Relaxed structures from a DFT study of Al(CH3)2 adsorbed on Al/Co-terminated CoAl(110) precovered with 6.6 CO per nm²

They can include metastable forms and reference structures, such as a clean host or a free molecule. Learned potentials proposed many of the starting structures, and made any amorphous part.

A slab (Al33C8Co32H6O6), relaxed in rev-vdW-DF2 with the first 32 atoms held:
85
Lattice="9.8332 0 0 -3.2777 9.2708 0 0 0 25" pbc="T T F"
Al 0 0 6
Co 2.458 0 6
Al 4.917 0 6
Co 7.375 0 6
Co -0.819 2.318 6
Al 1.639 2.318 6
Co 4.097 2.318 6
Al 6.555 2.318 6
Al -1.639 4.635 6
Co 0.819 4.635 6
Al 3.278 4.635 6
Co 5.736 4.635 6
Co -2.458 6.953 6
Al 0 6.953 6
Co 2.458 6.953 6
Al 4.917 6.953 6
Co 0.819 1.159 8.007
Al 3.278 1.159 8.007
Co 5.736 1.159 8.007
Al 8.194 1.159 8.007
Al 0 3.477 8.007
Co 2.458 3.477 8.007
Al 4.917 3.477 8.007
Co 7.375 3.477 8.007
Co -0.819 5.794 8.007
Al 1.639 5.794 8.007
Co 4.097 5.794 8.007
Al 6.555 5.794 8.007
Al -1.639 8.112 8.007
Co 0.819 8.112 8.007
Al 3.278 8.112 8.007
Co 5.736 8.112 8.007
Al -0.001 0.005 9.997
Co 2.444 0.017 10.002
Al 4.932 0.016 10.018
Al 1.627 2.327 10.001
Co 4.096 2.317 10.036
Al 6.54 2.298 10.04
Co 8.998 2.325 10.027
Co 0.818 4.643 10.027
Al 3.278 4.632 10.001
Co 5.734 4.623 10.03
Al 8.191 4.641 10.001
Co 2.472 6.94 9.994
Al 4.923 6.943 9.994
Co -2.454 6.96 10.022
Al 0.001 6.959 9.988
Co 4.108 9.258 10.03
Co 0.828 8.137 11.928
Al 3.242 1.167 12.002
Al 8.162 1.161 12.015
Al -0.015 3.503 12.024
Al 1.635 5.836 12.034
Co 4.102 5.782 12.047
Al 6.559 5.803 12.009
Al -1.61 8.145 12.028
Al 3.263 8.074 11.998
Co 5.752 8.104 12.042
Co 0.771 1.187 12.054
Co 2.443 3.496 12.058
Al 4.916 3.453 12.052
Co 7.366 3.507 12.068
Co -0.806 5.834 12.064
Co 5.717 1.112 12.207
C 0.646 1.279 13.791
C 2.547 3.424 13.799
C 7.313 3.647 13.798
C 3.981 5.895 13.782
C -0.654 5.995 13.79
C 5.921 7.995 13.774
Al 1.298 9.069 13.972
C 6.461 0.828 14.275
H 7.547 1.017 14.269
O 0.531 1.358 14.945
O 3.87 6 14.934
O -0.555 6.081 14.945
O 6.055 7.911 14.925
H 3.196 9.135 14.851
H 6.056 1.588 14.96
O 2.638 3.361 14.955
O 7.266 3.752 14.955
H -0.539 8.827 15.747
C 0.518 9.127 15.764
H 3.859 0.873 16.184
H 1.045 8.443 16.449

A slab (Al33C8Co32H6O6), relaxed in rev-vdW-DF2 with the first 32 atoms held:
85
Lattice="9.8332 0 0 -3.2777 9.2708 0 0 0 25" pbc="T T F"
Al 0 0 6
Co 2.458 0 6
Al 4.917 0 6
Co 7.375 0 6
Co -0.819 2.318 6
Al 1.639 2.318 6
Co 4.097 2.318 6
Al 6.555 2.318 6
Al -1.639 4.635 6
Co 0.819 4.635 6
Al 3.278 4.635 6
Co 5.736 4.635 6
Co -2.458 6.953 6
Al 0 6.953 6
Co 2.458 6.953 6
Al 4.917 6.953 6
Co 0.819 1.159 8.007
Al 3.278 1.159 8.007
Co 5.736 1.159 8.007
Al 8.194 1.159 8.007
Al 0 3.477 8.007
Co 2.458 3.477 8.007
Al 4.917 3.477 8.007
Co 7.375 3.477 8.007
Co -0.819 5.794 8.007
Al 1.639 5.794 8.007
Co 4.097 5.794 8.007
Al 6.555 5.794 8.007
Al -1.639 8.112 8.007
Co 0.819 8.112 8.007
Al 3.278 8.112 8.007
Co 5.736 8.112 8.007
Al 0.014 0.01 9.967
Co 7.381 0.02 10.027
Co -0.808 2.309 10.006
Al 1.634 2.301 9.967
Co 4.096 2.312 10.022
Al 6.546 2.339 9.996
Co 0.803 4.623 10.027
Al 3.264 4.633 10.026
Al 8.172 4.637 9.996
Co 5.695 4.664 10.026
Al 0.012 6.936 10.01
Co -2.453 6.956 10.022
Al 4.914 6.967 10.026
Co -0.799 9.257 10.028
Al 1.659 9.265 10.01
Co 2.467 6.947 10.051
Co 7.336 3.504 11.91
Al 3.336 1.103 12.028
Co 2.335 3.3 12.005
Al -1.567 8.076 12.028
Co 5.861 8.287 12.005
Co 0.832 1.15 12.091
Co 5.757 1.205 12.083
Al 8.161 1.235 12.052
Al -0.083 3.483 12.053
Al 4.861 3.494 12.052
Al 1.64 5.728 12.053
Co -0.856 5.76 12.083
Co 4.079 5.807 12.133
Al 6.521 5.84 12.052
Co 0.858 8.085 12.076
Al 3.341 8.133 12.053
C 1.698 2.298 13.387
C -3.24 9.222 13.387
C 5.811 1.427 13.806
C -1.047 5.636 13.806
C 0.942 8.026 13.816
C 4.044 5.832 13.87
O 1.709 2.25 14.634
O -3.192 9.229 14.634
O 5.813 1.549 14.96
O -1.161 5.594 14.96
O 4.017 5.852 15.03
O 1.007 7.981 14.973
H 8.43 2.734 15.276
Al 0.645 1.282 15.885
C 8.908 2.395 16.211
H -0.643 9.13 16.69
H 8.137 1.855 16.782
H -0.671 3.302 16.782
C 1.834 0.441 17.171
H 2.318 1.19 17.817
H -1.994 9.024 17.833

A slab (Al33C8Co32H6O6), relaxed in rev-vdW-DF2 with the first 32 atoms held:
85
Lattice="9.8332 0 0 -3.2777 9.2708 0 0 0 25" pbc="T T F"
Al 0 0 6
Co 2.458 0 6
Al 4.917 0 6
Co 7.375 0 6
Co -0.819 2.318 6
Al 1.639 2.318 6
Co 4.097 2.318 6
Al 6.555 2.318 6
Al -1.639 4.635 6
Co 0.819 4.635 6
Al 3.278 4.635 6
Co 5.736 4.635 6
Co -2.458 6.953 6
Al 0 6.953 6
Co 2.458 6.953 6
Al 4.917 6.953 6
Co 0.819 1.159 8.007
Al 3.278 1.159 8.007
Co 5.736 1.159 8.007
Al 8.194 1.159 8.007
Al 0 3.477 8.007
Co 2.458 3.477 8.007
Al 4.917 3.477 8.007
Co 7.375 3.477 8.007
Co -0.819 5.794 8.007
Al 1.639 5.794 8.007
Co 4.097 5.794 8.007
Al 6.555 5.794 8.007
Al -1.639 8.112 8.007
Co 0.819 8.112 8.007
Al 3.278 8.112 8.007
Co 5.736 8.112 8.007
Al 0.016 0.009 9.969
Al 1.623 2.308 9.969
Co 4.069 2.321 9.995
Al 6.531 2.32 9.992
Co 8.996 2.323 10.033
Co 0.801 4.631 10.027
Al 3.264 4.63 10.025
Co 5.717 4.643 10.049
Al 8.175 4.643 10.014
Al 0.02 6.945 10.014
Co 2.478 6.946 10.049
Co -2.44 6.958 10.027
Al 4.93 6.958 10.025
Co -0.802 9.265 10.033
Al 1.663 9.269 9.992
Co 4.125 9.268 9.995
Co 5.736 1.159 11.906
Al 3.338 1.123 12.04
Al 8.134 1.194 12.04
Co 2.314 3.304 12.015
Al -0.087 3.498 12.047
Al 4.83 3.458 12.044
Al -1.552 8.091 12.047
Al 3.363 8.131 12.044
Co 5.88 8.284 12.015
Co 0.819 1.159 12.095
Co 7.3 3.455 12.079
Al 1.654 5.744 12.052
Co -0.82 5.794 12.088
Co 4.097 5.794 12.112
Al 6.54 5.845 12.052
Co 0.894 8.133 12.079
C 9.816 0.008 13.398
C 1.656 2.309 13.398
C 6.971 3.285 13.777
C -0.82 5.792 13.83
C 4.098 5.795 13.849
C 1.22 8.3 13.778
O 9.797 0.059 14.643
O 1.675 2.258 14.644
O 6.744 3.202 14.914
O 1.445 8.382 14.916
O -0.82 5.79 14.99
O 4.099 5.795 15.009
Al 0.822 1.156 15.947
H -0.817 3.145 16.245
H -0.863 8.405 16.263
C 2.151 0.038 16.831
C -0.503 2.273 16.837
H 3.088 0.584 17.024
H 8.419 1.708 17.091
H -0.091 2.659 17.784
H -1.51 8.974 17.808

A slab (Al33C8Co32H6O6), relaxed in rev-vdW-DF2 with the first 32 atoms held:
85
Lattice="9.8332 0 0 -3.2777 9.2708 0 0 0 25" pbc="T T F"
Al 0 0 6
Co 2.458 0 6
Al 4.917 0 6
Co 7.375 0 6
Co -0.819 2.318 6
Al 1.639 2.318 6
Co 4.097 2.318 6
Al 6.555 2.318 6
Al -1.639 4.635 6
Co 0.819 4.635 6
Al 3.278 4.635 6
Co 5.736 4.635 6
Co -2.458 6.953 6
Al 0 6.953 6
Co 2.458 6.953 6
Al 4.917 6.953 6
Co 0.819 1.159 8.007
Al 3.278 1.159 8.007
Co 5.736 1.159 8.007
Al 8.194 1.159 8.007
Al 0 3.477 8.007
Co 2.458 3.477 8.007
Al 4.917 3.477 8.007
Co 7.375 3.477 8.007
Co -0.819 5.794 8.007
Al 1.639 5.794 8.007
Co 4.097 5.794 8.007
Al 6.555 5.794 8.007
Al -1.639 8.112 8.007
Co 0.819 8.112 8.007
Al 3.278 8.112 8.007
Co 5.736 8.112 8.007
Al 0 0 10.007
Co 2.454 0.02 10.021
Al 4.917 0 10.004
Co -0.8 2.321 10.022
Al 1.655 2.342 10.012
Co 4.135 2.31 10.015
Al 6.573 2.306 10.007
Al -1.639 4.635 10.004
Al 3.278 4.636 9.995
Co 5.757 4.602 10.013
Co 0.798 4.669 10.013
Al 4.9 6.929 10.013
Al -0.017 6.965 10.007
Co 2.421 6.961 10.015
Co 7.355 6.95 10.022
Co 4.102 9.251 10.021
Co 2.501 3.54 11.95
Al 8.226 1.138 12.001
Al 3.29 1.226 12.037
Al 0.058 3.511 12.04
Co 4.054 5.73 11.95
Al 6.497 5.76 12.04
Al 3.266 8.045 12.037
Al -1.671 8.133 12.001
Co 5.774 1.124 12.052
Co 0.841 1.189 12.073
Al 4.933 3.465 12.129
Co 7.415 3.453 12.053
Co -0.86 5.817 12.053
Al 1.622 5.806 12.13
Co 0.781 8.146 12.052
Co 5.715 8.081 12.073
C 6.028 0.886 13.765
C 0.942 1.343 13.803
C 7.673 3.308 13.775
C -1.118 5.963 13.775
C 5.614 7.929 13.803
C 0.527 8.385 13.765
Al 3.276 4.633 14.168
O 6.228 0.689 14.892
O 7.88 3.195 14.911
O -1.326 6.076 14.911
O 0.327 8.582 14.892
O 0.998 1.431 14.959
H 5.346 3.077 14.973
H 1.208 6.192 14.972
O 5.558 7.842 14.959
C 4.444 3.564 15.352
C 2.106 5.699 15.352
H 3.815 2.774 15.802
H 2.735 6.484 15.81
H 4.759 4.236 16.17
H 1.784 5.024 16.165

A slab (Al32C6Co32O6), relaxed in rev-vdW-DF2 with the first 32 atoms held:
76
Lattice="9.8332 0 0 -3.2777 9.2708 0 0 0 25" pbc="T T F"
Al 0 0 6
Co 2.458 0 6
Al 4.917 0 6
Co 7.375 0 6
Co -0.819 2.318 6
Al 1.639 2.318 6
Co 4.097 2.318 6
Al 6.555 2.318 6
Al -1.639 4.635 6
Co 0.819 4.635 6
Al 3.278 4.635 6
Co 5.736 4.635 6
Co -2.458 6.953 6
Al 0 6.953 6
Co 2.458 6.953 6
Al 4.917 6.953 6
Co 0.819 1.159 8.007
Al 3.278 1.159 8.007
Co 5.736 1.159 8.007
Al 8.194 1.159 8.007
Al 0 3.477 8.007
Co 2.458 3.477 8.007
Al 4.917 3.477 8.007
Co 7.375 3.477 8.007
Co -0.819 5.794 8.007
Al 1.639 5.794 8.007
Co 4.097 5.794 8.007
Al 6.555 5.794 8.007
Al -1.639 8.112 8.007
Co 0.819 8.112 8.007
Al 3.278 8.112 8.007
Co 5.736 8.112 8.007
Al 0.013 0.006 9.995
Al 4.926 0 10.014
Co 7.382 0.01 10.028
Co -0.819 2.318 9.976
Al 1.638 2.304 9.995
Co 4.097 2.318 10.031
Al 6.556 2.332 9.996
Co 0.812 4.625 10.028
Al 3.269 4.635 10.015
Al 8.181 4.63 9.995
Co 5.708 4.655 10.008
Al 0.003 6.944 10.014
Co -2.458 6.953 10.031
Co 2.458 6.953 10.028
Al 4.914 6.962 10.015
Co -0.791 9.251 10.008
Co 0.832 1.15 11.917
Co 7.363 3.485 11.917
Al 3.284 1.14 12.039
Al 8.217 1.191 12.034
Al -0.023 3.444 12.034
Al 4.91 3.496 12.04
Al 1.626 5.777 12.03
Al 6.535 5.794 12.04
Al -1.619 8.112 12.039
Al 3.29 8.13 12.03
Co 5.767 1.206 12.073
Co 2.428 3.429 12.073
Co -0.854 5.749 12.073
Co 4.079 5.807 12.084
Co 0.837 8.099 12.084
Co 5.77 8.157 12.073
C 5.933 1.434 13.79
C 2.266 3.2 13.79
C -1.014 5.516 13.789
C 4.035 5.838 13.828
C 0.874 8.073 13.829
C 5.933 8.386 13.79
O 6.027 1.564 14.939
O 2.174 3.069 14.94
O -1.105 5.384 14.939
O 6.026 8.517 14.939
O 4.001 5.863 14.987
O 0.903 8.052 14.987
